Computed values

1. WNb [P4/mmm, tetragonal]: DFT (LDA) (remark: doubtful: it includes the strain energy of another functional's geometry) energy relative to the Fd3̄m ordering 18.26 meV per atom
2. TiW [Cmmm]: RPA@r2SCAN energy relative to the Fd3̄m ordering 32.56 meV per atom